First-principles data

Formula; Space group; Method; Magnetization M [μB per atom]
TiYRb2Cl6; P-3m1; r²SCAN+U; 0.00